First-principles data

## TiCr2 (space group Fd-3m), Cd_Ti center, 1-in-8 replacement
PBEsol results
density of states within about 0.4 eV of the Fermi level: 0.854 states/eV per atom